Calculated properties

According to HSE, V_N near the Si3N4/Al0.25Ga0.75N interface on the polar faces of Al0.25Ga0.75N (3.7 Å into amorphous Si3N4 from interface 2 (N face, (000-1), of Al0.25Ga0.75N), site bonded to 3 Si) (remark: one site in one model; includes a wider rearrangement of the stack; the carrier is trapped on other atoms nearby; not converged with the cell's size; this method missed its lab check) has a trap energy ET − EV for the 0/-1 transition, with respect to the Al0.25Ga0.75N valence band of 1.94 eV, a trap level (0/-1) below EC of Al0.25Ga0.75N of 1.78 eV, a 0/-1 trap level above the valence band edge of amorphous Si3N4 of 1.30 eV and an E_CBM(a-Si3N4) − ε(0/-1) of 3.14 eV.